DFT results

α-quartz SiO2(0001) with 9.7 OH per nm², all in geminal Si(OH)2 pairs, etch step (*O)SiF3 + HF(g) + iPrOH(g) → *OH + CH3(CH(CH3)(OH))(g) + SiF4(g) (HF breaking the last Si-O back bond, with iPrOH as the proton's relay; once the site has reacted with 1 HF), 1.44 nm² cell by r2SCAN+rVV10 => zero-point correction to the activation barrier (from the adsorbed state) -0.06 eV, zero-point correction to the transition-state energy (relative to the separated reactants) 0.10 eV, zero-point correction to the co-adsorption energy of both molecules before reaction 0.16 eV, zero-point correction to the reaction energy (from the separated reactants to the separated products) 0.08 eV
H-passivated Ge(110), reaction GeH3SiH3(g) + H* → GeH3* + SiH4(g) (exchange with a surface group; the molecule's Ge atom gives one of its own H atoms to the leaving group, and takes the surface's) at a surface Ge atom, 1.36 nm² cell by r2SCAN+rVV10 => zero-point correction to the activation barrier (from the adsorbed state) -0.06 eV, zero-point correction to the transition-state energy (relative to the separated reactants) -0.04 eV, zero-point correction to the adsorption energy before reaction 0.02 eV, zero-point correction to the reaction energy (from the separated reactants to the separated products) -0.01 eV